r2SCAN run on TaTiN2 (P4/mmm) finished: average DOS within approximately ±0.2 eV of the Fermi level = 0.420 states/eV per atom, average electron speed at the Fermi level = 8.817 10⁵ m/s
PW91 run on LaRh2As2 (P4/nmm), +1.5% biaxial strain in the (001) plane finished: average DOS within approximately ±0.2 eV of the Fermi level = 0.759 states/eV per atom